First-principles data

1. SiO2 etching in water (cluster Si(OSiH3)3-OH, Si-O bond broken by 2 HF), explicit solvation by 3 extra waters, 1 molar etchant in preassociated form, associative channel, distinct from the lowest channel identified: ωB97M-V/C-PCM//B3LYP-D4 (remark: this method missed its lab check) Gibbs energy barrier at 25 °C (largest rise from the reactants or any minimum reached first) 72.6 kJ/mol
2. gas-phase dissociation SnMe2I → SnMe2 + I: r²SCAN-D4//ωB97X-D3(BJ) (remark: not checked against measurements) bond dissociation energy at 0 K 2.02 eV
3. isolated neutral Li–Kr diatomic system, spin-polarized (unrestricted), lowest state found: scalar-relativistic r²SCAN net number of unpaired spins (0.8 Å apart) 1, net number of unpaired spins (0.9 Å apart) 1, net number of unpaired spins (1 Å apart) 1, net number of unpaired spins (1.1 Å apart) 1, net number of unpaired spins (1.2 Å apart) 1, net number of unpaired spins (1.3 Å apart) 1
4. 4H-SiC [P6_3mc, no. 186], W atom occupying a Si lattice site, 4H polytype, charge +1, spin 1/2, on the quasi-cubic site of Si, about Cs symmetry, nucleus: W with 4 C at 1.98 to 2.01 Å, part of the defect and with the most spin: PBEsol on HSE06 geometries (remark: transition-metal guests' couplings missed their lab check; much of the isotropic part may be the PAW potential's error; the PAW potential made test molecules' isotropic parts too large; the orbital term is left out, and may be large; the isotropic part lacks core polarization) isotropic ¹⁸³W hyperfine coupling a -58.1 MHz
5. MgO [Fm-3m, no. 225], Ca atom occupying a Mg lattice site, zero net charge: PBEsol (partly with r²SCAN force constants) + T-matrix and Boltzmann transport (remark: the same calculation in r2SCAN missed its lab check) threshold defect concentration (lowering the lattice thermal conductivity at 300 K by 10%) 8.4e+19 cm⁻³
6. amorphous Si3N4 with 4.3 NH2 and 4.3 NH per nm², reaction N-H* + MoCl5 → N-MoCl4* + HCl at a full inhibitor layer of butylamine (bound by BuNH2 → C4H11N*; 1.7 per nm²), less one molecule per cell,, 1.16 nm² cell, gas at 10 Pa: transition-state theory on HSE06-D3(BJ)//r²SCAN+rVV10 (remark: not checked against measurements; an unconfirmed saddle; its edge-sharing tetrahedra may be unusually reactive; its electronic state is in doubt; one patch of a glass that a learned potential made; the separated products may be too high; the slab has a lower form; with estimated vibrations) log10 of the net rate per site in s⁻¹, ignoring competing reactions (250 °C) 4.1, log10 of the net rate per site in s⁻¹, ignoring competing reactions (400 °C) 4.1, log10 of the net rate per site in s⁻¹, ignoring competing reactions (550 °C) 4.0
7. pseudomorphic Mo on monolayer WSe2, 3 monolayers: r²SCAN+rVV10 work function 3.90 eV, shortest distance from the first layer to substrate Se 2.60 Å, Bader charge per atom of the first layer 0.17 e, magnitude of the top layer's Hirshfeld spin moment per atom 0.00 μB, top layer's d-band centre relative to the Fermi level 0.15 eV
8. Al(C2H5)I* dissociation into AlI* and C2H5* on the Al-terminated θ-CuAl2(001) surface: optB88-vdW//rev-vdW-DF2 (remark: the same calculation in rev-vdW-DF2 missed its lab check) activation barrier from the adsorbed reactant 0.55 eV
9. single Sn atom on free-standing ML 1T-HfS2 with a top-bottom S vacancy pair at the shortest possible separation: r²SCAN+rVV10 (remark: this method missed its lab check; may not be converged) binding energy (at its deepest site, against the free atom, positive if bound) 3.25 eV, energy relative to the free atom (at the transition state for passing through) -2.31 eV, energy relative to bulk Sn (at its deepest site) 0.14 eV, energy relative to bulk Sn (at the transition state for passing through) 1.08 eV, energy relative to an adatom on the pristine sheet (at its deepest site) -1.31 eV, energy relative to an adatom on the pristine sheet (at the transition state for passing through) -0.37 eV
10. loss of one H atom from adsorbed RuH(PF3)2 to the surface, forming Ru(PF3)2* and H*, on Al-terminated RuAl(100): rev-vdW-DF2 Ru-H distance in the transition state (breaking bond) 2.15 Å, magnitude of the transition state's imaginary frequency (rigid slab) 282 cm-1, net Bader charge on the adsorbate in the transition state -2.23 e, zero-point correction to the forward barrier -0.08 eV
11. La in place of Hf paired with a vacancy of O at the 180° domain wall on (010) in polar orthorhombic (Pca21) Hf0.5Zr0.5O2, with the tetragonal pattern reversed and the polar layers in register, which is locally Pbca, cations ordered in planes that alternate along c, charge +1, defect at (0, 0, 0) and (0.25, -0.25, 0.25) of the non-polar parent's cell, 3-fold O site, one defect per 53 Å² of wall, wall moving with oxygen crossing the cation plane: r²SCAN on r²SCAN+rVV10 geometries (remark: not checked against measurements; the defect's form is only metastable; uncorrected for its images' field, which can attract the wall) barrier for the wall to step through the defect (easier direction) 0.718 eV, barrier for the wall to step through the defect (harder direction) 0.906 eV, highest overall climb for the wall to pass the defect (easier direction) 0.950 eV, highest overall climb for the wall to pass the defect (harder direction) 1.019 eV
12. OH⁻-mediated Si–Ge bond scission in the SiGe model cluster Si(OH)3-GeH3 in water, associative attack at 1 molar etchant, with 3 more water molecules included explicitly: ωB97M-V/SMD//B3LYP-D4 (remark: this method missed its lab check; ωB97M-V's barriers for Ge and SiGe are far above those from measured etch rates) Gibbs energy barrier at 25 °C (largest rise from the reactants or any minimum reached first) 51.4 kJ/mol, log10 of the Eyring rate per bond in s⁻¹ (25 °C, 1 mol/L of etchant) 3.8, log10 of the second-order Eyring rate constant per bond in L mol⁻¹ s⁻¹ (25 °C, dilute limit) 6.5
13. amorphous InGaZnO4 bearing 6.9 OH groups per square nanometer, surface Ga atom (bonded to 4 O, and to C of the adsorbate; 0.9 Å below the adsorbate-free surface's top heavy atom) beside intact adsorbed InCp, adsorbed at a surface density of 0.86 × 10¹⁴ per cm²: r²SCAN on r²SCAN+rVV10 geometries (remark: one small patch, and a learned potential made the glass; the surface is metastable, as it has a lower form; partly dissociated, with a bond stretched by over 18%) Bader charge of Ga (ground state) 1.82 e, Bader charge of Ga (with the core hole, counting its charge) 2.11 e
14. AlN(0001) with 75% of the surface Al atoms bearing NH2 and 25% bearing NH3, HfCl4 adsorbed, 1.00 nm² surface unit cell: r²SCAN+rVV10 (remark: not checked against measurements; the polar slab has an unscreened field) molecular adsorption energy (negative if bound) -1.70 eV
15. N2* on Mo(321): optB88-vdW//rev-vdW-DF2 (remark: the same calculation in rev-vdW-DF2 missed its lab check on binding energies) harmonic free energy of adsorption at 10 Pa (200 °C) -0.59 eV, harmonic free energy of adsorption at 10 Pa (300 °C) -0.34 eV, harmonic free energy of adsorption at 10 Pa (400 °C) -0.08 eV
16. clean (110)-oriented GaAs surface, O atom (in O2; bonded to O, and to As and Ga of the surface) of reacted O3 (split into O2 (on As and Ga) and O (on Ga)), adsorbed at a surface density of 0.74 × 10¹⁴ per cm²: r²SCAN on r²SCAN+rVV10 geometries (remark: other products may be lower; less sure, as electrons probably drifted into a level that the hole pulls down) Bader charge of O (with the core hole, counting its charge) -0.46 e, adsorbate's gain of Bader electrons with the core hole (which overstates the charge transfer) 0.69